Calculated properties

Formula & Symmetry & System & Method & Remark & Result \\
\hline
ordered Si$_{0.5}$Ge$_{0.5}$O$_2$ & #65 & - & revPBE & doubtful: it includes the strain energy of another functional's geometry & formation energy -1.80 eV/atom \\
GaAlAsBi & #160 & Pb substitutional on Ga, on 1 of 7 sublattice sites & LDA & - & energy of substitution 1.26 eV \\
ordered W$_{0.8}$Mo$_{0.2}$S$_2$ & #8 & neutral H at an interstitial site, supercell of 30 atoms & rVV10 & - & calculated largest spacing between adjacent energy levels near the Fermi level 0.763 eV; calculated gap between the highest occupied and lowest unoccupied levels 0.000 eV \\
Cd3Zn5S8 & Pm & - & LDA & - & formation energy -0.79 eV/atom \\
Mg3Cd & P63/mmc & (0001) surface, 7.6 Å film & PBE & doubtful & DOS at E$_F$ 0.353 states/eV per atom \\
W$_6$C$_5$ (110) & #12 & slab thickness = 4.4 Å & PBEsol & - & work function φ 4.34 eV \\
GeTe (germanium telluride) & - & film with its surfaces parallel to the (11$\bar{2}$0) planes, thickness ≈ 10 Å, Sn substituted for the outermost Ge & PBEsol & - & ionization energy 4.22 eV \\
SnSi7 & P-43m & Ga substituting for Si (next to 4 Si), 1 in 28 & WC & - & calculated gap between the highest occupied and lowest unoccupied levels 0.000 eV \\